Calculated properties

amorphous Ga-Zn oxide (Ga:Zn = 1:2), Zn atom (bonded to 3 O; to 4 O without the defect; 2.20 Å from the defect) at an O vacancy (charge 0; the missing O was bonded to 1 Ga and 2 Zn; nearest metals Zn at 1.3 Å, Ga at 1.6 Å, Zn at 2.2 Å, Zn at 3.4 Å and Ga at 3.4 Å) by r2SCAN (remark: not checked against measurements; a learned potential made the glass; with the core hole its sign may differ) -> initial-state Zn 1s binding-energy shift (relative to its element's mean in the defect-free film) 0.99 eV, initial-state Zn 1s binding-energy shift (relative to the same atom without the defect) 1.04 eV
gaseous SeCl(OtBu), name: (tert-butoxo)chloroselenium by B2GP-PLYP-D3(BJ)//ωB97X-D3(BJ) (remark: not checked against measurements; the ion is at best metastable) -> adiabatic ionization energy 8.29 eV
amorphous SiO2 surface with 4.1 OH groups per square nanometer, reaction O-H* + O-P(NMe2)2* → (O)2P(NMe2)* + HNMe2 (later ligand exchange; following O-H* + P(NMe2)3 → O-P(NMe2)2* + HNMe2; the grafted P is bonded to one O of the surface), lateral cell size 1.45 nm² by HSE06-D3(BJ)//r2SCAN+rVV10 with a ωB97M-V cluster correction (remark: r2SCAN+rVV10 missed its lab check on barriers; a lower path may exist; one patch of a glass that a learned potential made) -> activation barrier 1.31 eV, reverse barrier (from the adsorbed products) 1.76 eV
diffusion of the interstitial H along the Σ11 (113)[1-10] symmetric tilt grain boundary in fluorite CoSi2 by r2SCAN (remark: not checked against measurements) -> segregation energy from the same defect in bulk CoSi2 (negative if bound) -0.51 eV